Calculated properties

RPBE//rev-vdW-DF2 run on CCH2CHC on Rh(211) with 5.6 preadsorbed O atoms per nm², 1.07 nm² cell (remark: the same calculation in rev-vdW-DF2 missed its lab check on clean surfaces; the layer rearranges into a higher form than its reference, and a lower one may exist; the search may have missed a lower arrangement of the layer) finished: formation energy w.r.t. CH4(g) + H2(g) = 5.80 eV, change in adsorption energy relative to the clean surface (positive = weaker binding) = 0.75 eV
optB88-vdW//rev-vdW-DF2 run on cyclo[C(O)CCH2CHCCCH2CH2] adsorbed on Ir(100) (remark: the same calculation in rev-vdW-DF2 missed its lab check) finished: formation energy w.r.t. H2O(g) + CH4(g) + H2(g) = 6.73 eV